{"compound": "NSe2", "space_group": "P1, #1", "method": "r2SCAN+rVV10", "remark": "without LO-TO splitting", "highest-frequency Γ mode without LO–TO splitting [cm-1]": 2392}